Simulation summary

uncovered (0001) face of ruthenium, surface Ru atom (bonded to 9 Ru, and to Si of the adsorbate; level with the adsorbate-free surface's top heavy atom) beside reacted SiMe2Cl2 (split into C2H6ClSi (on Ru) and Cl (on Ru)), coverage 0.99 per nm²
functional: RPBE ΔSCF on r2SCAN+rVV10 geometries
remark: its lab check passed, but had no case like this; other products may be lower
Ru 3d5/2 binding energy (referenced to the Fermi level, calibrated to one measured line): 279.62 eV
XPS chemical shift of Ru 3d5/2 from the substrate component: -0.37 eV

pristine RuAl(110), surface Ru atom (bonded to H, 6 Al and 4 Ru; level with the adsorbate-free surface's top heavy atom; one of 2 alike) beside reacted PH3 (split into HP (on Ru) and 2 × H (on Ru)), coverage 1.00 per nm²
functional: RPBE ΔSCF on r2SCAN+rVV10 geometries
remark: its lab check passed, but had no case like this; its calibration, in a metal, may not carry over; other products may be lower
Ru 3d5/2 binding energy (referenced to the Fermi level, calibrated to one measured line): 278.65 eV